Simulation summary

When the conversion of surface-bound H2O to surface-bound OH and one H adatom on Ru(0001) with acac preadsorbed at an areal density of 2.5 nm⁻² (1.59 nm² cell, acac: acetylacetonate) is calculated with optB88-vdW//rev-vdW-DF2 (remark: the same calculation in rev-vdW-DF2 missed its lab check on clean surfaces' barriers; the clean surface's cell may differ in width), the transition-state energy relative to that on the clean surface, both referenced to the gas phase is -0.18 eV.
We ran rev-vdW-DF2 on the surface reaction SiHCl3* → SiHCl2* + Cl* on NiSi (111), Ni/Si-terminated, carrying 1.9 EtCp per nm² beforehand (1.54 nm² cell) (remark: this method missed its lab check on clean surfaces' barriers; the layer rearranges into a higher form than its reference, and a lower one may exist; the clean surface was searched harder than the layer; the clean surface's cell may differ in width) and found that its transition-state energy relative to that on the clean surface, both referenced to the gas phase is 0.28 eV.
When CH3OH* dissociation to CH2OH* and H* on the Rh(111) surface at a Cp precoverage of 1.9 nm⁻² (1.57 nm² cell) is calculated with RPBE//rev-vdW-DF2 (remark: it binds differently on the clean surface; the clean surface's cell may differ in width), the transition-state energy relative to that on the clean surface, both referenced to the gas phase is 0.11 eV.
When the reaction HCHO* → HCO* + H* on Ir(111) precovered with 2.9 CH2CHCH2 per nm² (1.03 nm² cell) is calculated with r2SCAN+rVV10//rev-vdW-DF2 (remark: the same calculation in rev-vdW-DF2 missed its lab check on clean surfaces' barriers; the saddle is mainly another motion than the bond's breaking; the clean surface's value is doubtful), the transition-state energy relative to that on the clean surface, both referenced to the gas phase is -0.09 eV.
We ran RPBE//rev-vdW-DF2 on the decomposition of surface-bound H2O2 to surface-bound OOH and H on Mo(110) with 3.6 coadsorbed PF3 per nm² (1.12 nm² cell) (remark: only an estimate, as no saddle converged; a reactant or product has no intact minimum; the clean surface's value is doubtful) and found that its transition-state energy relative to that on the clean surface, both referenced to the gas phase is 0.03 eV.
We ran optB88-vdW//rev-vdW-DF2 on the Si3H8* → SiH3SiH2SiH2* + H* elementary reaction on Si-terminated PtSi ((011) facet, axes b < a < c) with an Si precoverage of 15.8 per nm² (1.58 nm² cell) (remark: the same calculation in rev-vdW-DF2 missed its lab check on clean surfaces' barriers; the search may have missed a lower arrangement of the layer; the clean surface was searched harder than the layer) and found that its transition-state energy relative to that on the clean surface, both referenced to the gas phase is 0.34 eV.
We ran RPBE//rev-vdW-DF2 on Cl transfer to the surface (WO2Cl2* → WO2Cl* + Cl*) on the Si-terminated (112) slab of tetragonal WSi2 with a preadsorbed W layer of 18.5 atoms nm⁻² (1.24 nm² cell) (remark: the surface itself rearranges; the layer is metastable; the clean surface's value is doubtful) and found that its transition-state energy relative to that on the clean surface, both referenced to the gas phase is -5.08 eV.
We ran optB88-vdW//rev-vdW-DF2 on the surface reaction SiH2Cl2(ad) → SiH2Cl(ad) + Cl(ad) on the Si termination of C54-TiSi2(111) in the presence of 15.4 preadsorbed F atoms per nm² (1.36 nm² cell) (remark: the same calculation in rev-vdW-DF2 missed its lab check on clean surfaces' barriers; the layer has a lower arrangement that the search missed; the surface itself rearranges; counts from the reactant's rearranged layer; may include a further rebuilding of the surface; it binds differently on the clean surface; the clean surface's value is doubtful) and found that its transition-state energy relative to that on the clean surface, both referenced to the gas phase is 1.41 eV.
We ran rev-vdW-DF2 on the reaction Co(tmeda)Cl2* → Co(CH3N(CH3)CH2CHN(CH3)CH3)Cl2* + H* on Si-terminated CoSi2(111) precovered with 8.1 Cl per nm² (1.49 nm² cell, tmeda: tetramethylethylenediamine) (remark: this method missed its lab check on clean surfaces' barriers; the barrier may be far too high, as the path may not begin at the reactant's lowest pose; the surface itself rearranges; the clean surface was searched harder than the layer; it binds differently on the clean surface; the clean surface's value is doubtful) and found that its transition-state energy relative to that on the clean surface, both referenced to the gas phase is 2.97 eV.
We ran optB88-vdW//rev-vdW-DF2 on the dissociation of adsorbed AlCl3 into adsorbed AlCl2 and Cl on the I-covered, Al-terminated Al3Ti(110) surface (6.4 I nm⁻²) (1.4 nm² cell) (remark: the same calculation in rev-vdW-DF2 missed its lab check on clean surfaces' barriers; the layer has a lower arrangement that the search missed; the saddle has no imaginary mode on a rigid slab; getting through the layer probably has a higher barrier; the saddle is mainly another motion than the bond's breaking; it binds differently on the clean surface) and found that its transition-state energy relative to that on the clean surface, both referenced to the gas phase is 2.50 eV.